| Formula | Space group | System | experiment | Theory | Result |
|---|---|---|---|---|---|
| Ag8Ni | I4/mmm | - | - | GGA-PBEsol | lowest optical phonon at the zone centre (negative if imaginary) 89.50 cm⁻¹ |
| WMn2 | Fd-3m | - | - | r²SCAN | formation energy 0.24 eV per atom |
| ZrCo5NiGe6 | Cmm2 | under biaxial strain of -2% in the (010) plane | - | r²SCAN | calculated band gap 0.00 eV |
| AgInS2 | Pna21 | - | band gap = 1.96 eV (orthorhombic, single crystal) | GGA-PBEsol | calculated band gap 0.40 eV |